DFT results

Cr₂NiPd₆ (space group Fmmm); DFT (r2SCAN); formation energy from the elements: -0.1 eV per atom